First-principles data

Task: estimate the r2SCAN result for C₂O₁₂P₂Sn₄ (P2₁/c).
Answer: elastic constant (C44) 20.4 GPa, elastic constant (C55) 28.8 GPa, elastic constant (C66) 10.5 GPa, elastic constant (C15) -7.0 GPa, elastic constant (C25) -5.1 GPa and elastic constant (C35) -9.7 GPa

Q: What does r2SCAN give for BaCo₄Sn₁₂ (Im-3)?
A: The states at Fermi level with spin-orbit coupling is 0.48 per eV per atom.